DFT results

Within r2SCAN+rVV10, Pm-3m K3OI(110) on P63mc CdSe(11-20) is found to have a work of separation of 0.470 J/m², a shortest distance across of 2.04 Å and an interface dipole of -2.84 eV.